| crystal | case | method | remark | Ea relative to separately adsorbed reactants [eV] |
|---|---|---|---|---|
| reaction Rh(cod)(Cp)* + O* → Rh(cyclo[CCHCHCHCH])(cod)* + OH* on Rh(211) precovered with 7.9 O per nm² | 1.78 nm² cell, cod: 1,5-cyclooctadiene | rev-vdW-DF2 | this method missed its lab check on clean surfaces' barriers; the surface itself rearranges; the layer rearranges into a higher form than its reference, and a lower one may exist; an adsorbate's ring lies on the surface, and has nearly left its metal | 0.84 |